{"formula": "orthorhombic BeZnSe₂", "sg": "Pmn2₁, no. 31", "case": "free holes", "xc": "HSE06 + SOC", "peak τ-scaled power factor σS²/τ at 300 K under the constraint abs(S) ≥ 100 μV K⁻¹ [×10¹⁰ W/(m K² s)]": 4.0, "peak τ-scaled power factor σS²/τ at 600 K under the constraint abs(S) ≥ 100 μV K⁻¹ [×10¹⁰ W/(m K² s)]": 13}
{"formula": "Sr2NCl", "sg": "R-3m", "case": "electrons", "xc": "HSE06 + SOC", "maximum PF/τ at 300 K [×10¹⁰ W/(m K² s)]": 11, "maximum PF/τ at 600 K [×10¹⁰ W/(m K² s)]": 35, "maximum PF/τ at 900 K [×10¹⁰ W/(m K² s)]": 65}
{"formula": "tetragonal TiSrO₃", "sg": "P4mm, no. 99", "case": "n-type carriers", "xc": "r2SCAN + SOC", "peak τ-scaled power factor σS²/τ at 300 K under the constraint abs(S) ≥ 100 μV K⁻¹ [×10¹⁰ W/(m K² s)]": 19}
{"formula": "triclinic BaGa₂P₄O₁₄", "sg": "P1̄, no. 2", "case": "free holes", "xc": "HSE06 + SOC", "maximum PF/τ at 300 K [×10¹⁰ W/(m K² s)]": 8.7, "maximum PF/τ at 600 K [×10¹⁰ W/(m K² s)]": 10, "maximum PF/τ at 900 K [×10¹⁰ W/(m K² s)]": 10}